First-principles data

At the r2SCAN+rVV10 level, 2H-tungsten diselenide [P6_3/mmc] (-3% uniaxial strain along [0001]) shows a strain energy of 3.497 meV/atom and a tension-positive uniaxial stress of -1.863 GPa. At the PBEsol level, CdGa4P4Se [R3m] (-0.5% uniaxial strain along [0001]) shows a strain energy of 0.242 meV/atom and a tension-positive uniaxial stress of -0.722 GPa. According to rVV10, hexagonal titanium disulfide [P6_3mc] (+2.4% biaxial strain in the (0001) plane, other dimensions held) has a strain energy of 11.11 meV/atom and a ⟨σ_∥⟩ (tension positive) of 3.619 GPa. At the GFN1-xTB (tight binding) level, orthorhombic In5NP3As [Imm2] (-3% uniaxial strain along [100]) shows a strain energy of 4.966 meV/atom and a tension-positive uniaxial stress of -2.153 GPa. According to PBEsol, monoclinic CsSnF2Br [Cm] (+1.5% uniaxial strain along [010]) has a strain energy of 0.392 meV/atom and a tension-positive uniaxial stress of 0.276 GPa. According to PET-MAD-S 1.6+D3(BJ) (machine-learned potential), trigonal TiSnPtS6 [P3m1] (+1.8% shear strain between [1-100] and [11-20]) has a strain energy of 1.000 meV/atom and a tangential stress of 0.928 GPa. According to r2SCAN, tetragonal La2Zn2AsSbO2 [P4mm] (+2.4% biaxial strain in the (001) plane) has a strain energy of 10.52 meV/atom and a ⟨σ_∥⟩ (tension positive) of 3.358 GPa. According to r2SCAN, tetragonal RbCsMgBrCl3 [I4mm] (+3% biaxial strain in the (001) plane) has a strain energy of 7.382 meV/atom and a ⟨σ_∥⟩ (tension positive) of 1.162 GPa. At the PET-OMat-S (machine-learned potential) level, trigonal ZrHfNbN3 [P3m1] (-2.25% biaxial strain in the (0001) plane) shows a strain energy of 11.32 meV/atom and a ⟨σ_∥⟩ (tension positive) of -6.999 GPa. At the SevenNet-l3i5 (machine-learned potential) level, rhombohedral Li3AgCl4 [R3m] (-1% biaxial strain in the (0001) plane) shows a strain energy of 0.487 meV/atom and a ⟨σ_∥⟩ (tension positive) of -0.346 GPa. According to r2SCAN+D4, gallium antimonide (-2% biaxial strain in the (001) plane) has a strain energy of 6.699 meV/atom and a ⟨σ_∥⟩ (tension positive) of -1.977 GPa. At the BEEF-vdW level, monoclinic ordered PbS0.25Se0.5Te0.25 [P2/m] (-0.8% biaxial strain in the (001) plane) shows a strain energy of 0.856 meV/atom and a ⟨σ_∥⟩ (tension positive) of -0.528 GPa.